DFT (PBEsol) run on cubic Zr2La2O7 (Fd-3m), Ga dopant on a Zr site (Ga_Zr), 1/8 substitution finished: substitution energy = 7.31 eV
DFT (PBE) run on rhombohedral NbScC2 (R-3m), neutral C monovacancy (V_C), in-plane biaxial strain of -0.5%, (0001) orientation (pseudocubic {111}), 28-atom simulation cell, elemental phases as reference finished: formation energy = 0.42 eV
DFT (PBEsol) run on rutile VO2, (100) facet, d_slab = 6.9 Å (remark: doubtful) finished: density of states within about 0.2 eV of the Fermi level = 0.867 states/eV per atom
DFT (PBE) run on orthorhombic Ga8CuY2 (Cmmm), Al dopant on a Ga site (Al_Ga) (site 2 of 3), 1/24 substitution finished: density of states within about 0.4 eV of the Fermi level = 0.372 states/eV per atom
rSCAN run on cubic Al4RhCo3 (Im-3m), In dopant on an Al site (In_Al), 1/16 substitution (remark: doubtful) finished: density of states within about 0.4 eV of the Fermi level = 0.395 states/eV per atom
PET-OMat-S (machine-learned potential) run on alpha-CdSO4 (Pmn21), Ga substituting for Cd, 1 in 4 finished: substitution energy = 1.16 eV
PW91 run on orthorhombic Ta2O5 (Cmmm), Mo dopant on a Ta site (Mo_Ta), 1/8 substitution finished: net spin moment of the cell = 1 μB, largest spin moment on one atom = 0.742 μB
DFT (PBE) run on tetragonal ordered Mg0.75Zn0.25O (I4/mmm), (100) facet, d_slab = 8.5 Å finished: mean distance to the nearest neighbour = 2.114 Å, distance between the film's outermost nuclei = 6.547 Å, shortest distance between two atoms = 2.093 Å